According to one-shot HSE06 on r2SCAN+rVV10 orbitals and geometries, a free-standing (110) film of 8 cation layers cut from monoclinic (P21/c) HfO2 (with 1 × (3 O replaced by 2 N) on each face per 38 Å² cell) (remark: not checked against measurements; the k-mesh can miss a band edge) has an ionisation energy (mean of both faces) of 6.09 eV, an electron affinity (mean of both faces) of 1.56 eV and a theoretical band gap (counting any surface states) of 4.54 eV.